Simulation summary

- amorphous Si3N4 with surface densities of 4.3 NH2 and 4.3 NH per nm², reaction Ru(dmbd)(CO)3 → RuC9H10O3(NH2)* (in which the surface's Si-N bond parts, with what it took from the surface in brackets; Ru(dmbd)(CO)3 = tricarbonyl(2,3-dimethylbutadiene)ruthenium) at a full inhibitor layer of butanal (bound by butanal → C4H8O*; 0.9 per nm²), surface cell area 1.16 nm², p = 10 Pa: transition-state theory on r²SCAN+rVV10 (remark: not checked against measurements; its edge-sharing tetrahedra may be unusually reactive; one patch of a glass that a learned potential made; the product can fall back, so it assumes a further step that takes 1 s; the slab has a lower form; with estimated vibrations) common logarithm of the net per-site reaction rate in s⁻¹ at 150 °C, competition from other reactions ignored -17.6, common logarithm of the net per-site reaction rate in s⁻¹ at 250 °C, competition from other reactions ignored -17.4, common logarithm of the net per-site reaction rate in s⁻¹ at 350 °C, competition from other reactions ignored -17.2